Simulation summary

cubic Si (elemental silicon) in Fd-3m, no. 227, Ni interstitial at the Lomer dislocation, Burgers vector 1/2⟨110⟩, line along ⟨110⟩, glide plane (001), core structure: 5/7 ring, one defect per 15.4 Å of line by HSE06 on r²SCAN geometries (remark: the same calculation in r2SCAN missed its lab check; the crystal between the cell's cores is strongly sheared) => defect–dislocation interaction energy, attraction counted as positive, Fermi energy 0.23 eV above the valence band edge 0.42 eV, defect–dislocation interaction energy, attraction counted as positive, Fermi energy 0.93 eV above the valence band edge 0.42 eV
cubic W (wolfram) in Im-3m, no. 229, chlorine interstitial at an edge dislocation with Burgers vector b = 1/2⟨111⟩, slip vector 1/2⟨111⟩ on (110), line sense along ⟨112⟩, one defect per 7.7 Å of dislocation length by DFT-PBEsol (remark: the same calculation in r2SCAN missed its lab check) => segregation energy to the dislocation, sign chosen so that positive means attraction 6.13 eV
cubic GaAs (gallium monoarsenide) in F-43m, no. 216, Cr_Ga at the Ga core of the 90° Shockley partial dislocation, Burgers vector 1/6⟨112⟩, line along ⟨110⟩, glide plane (111), core structure: glide set, with the double-period reconstruction, one defect per 16.0 Å of line by HSE06 on r²SCAN geometries (remark: the same calculation in r2SCAN missed its lab check in Si; includes the potential of a charged line, which depends on the cell) => defect–dislocation interaction energy, attraction counted as positive, Fermi energy 0.45 eV above the valence band edge 1.00 eV, defect–dislocation interaction energy, attraction counted as positive, Fermi energy 1.19 eV above the valence band edge 0.50 eV
cubic Mo (molybdenum) in Im-3m, no. 229, argon replacing molybdenum at the pure edge (1/2)⟨111⟩ dislocation, slip vector 1/2⟨111⟩ on (110), line sense along ⟨112⟩, one defect per 7.7 Å of dislocation length by RPBE on PBEsol geometries (remark: the same calculation in r2SCAN missed its lab check in other metals) => segregation energy to the dislocation, sign chosen so that positive means attraction 2.21 eV
Al in Fm-3m, Pd on Al's site at the 1/2⟨110⟩ edge dislocation, Burgers vector 1/2⟨110⟩, line along ⟨112⟩, glide plane (111), one defect per 9.8 Å of line by r²SCAN on PBEsol geometries (remark: this method missed its lab check) => segregation energy to the dislocation, sign chosen so that positive means attraction 0.18 eV
hexagonal GaN (gallium mononitride) in P6_3mc, no. 186, As_N at an (a+c)-type threading mixed dislocation, b = (1/3)⟨11-23⟩, u = [0001], gliding on (1-100), lowest-energy core of those found, linear defect density 1/(10.4 Å) by HSE06 on r²SCAN geometries (remark: the same calculation in r2SCAN missed its lab check in Si; the core shifts or is rebuilt, so it depends on the defects' spacing; may not be converged with the cell's size; the clean core glided as it trapped holes) => defect–dislocation interaction energy, attraction counted as positive, Fermi energy 1 eV above the valence band edge 4.71 eV, defect–dislocation interaction energy, attraction counted as positive, Fermi energy 2.79 eV above the valence band edge 4.05 eV
cubic Ge (germanium) in Fd-3m, no. 227, interstitial copper atom at a 30° Shockley partial dislocation, Burgers vector 1/6⟨112⟩, line along ⟨110⟩, glide plane (111), core structure: glide set, with its core atoms paired along the line, one defect per 16.1 Å of line by DFT (r2SCAN) (remark: this method missed its lab check in Si) => defect–dislocation interaction energy, attraction counted as positive, Fermi energy 0.09 eV above the valence band edge 0.42 eV, defect–dislocation interaction energy, attraction counted as positive, Fermi energy 0.23 eV above the valence band edge 0.69 eV
hexagonal Ti (titanium) in P6_3/mmc, no. 194, H in an interstitial site at an edge ⟨a⟩ dislocation on the prismatic plane, Burgers vector b = 1/3⟨11-20⟩, dislocation line ∥ [0001], glide plane (1-100), defect spacing along the line 9.2 Å by RPBE on PBEsol geometries (remark: the same calculation in r2SCAN missed its lab check in other metals) => segregation energy to the dislocation, sign chosen so that positive means attraction 0.20 eV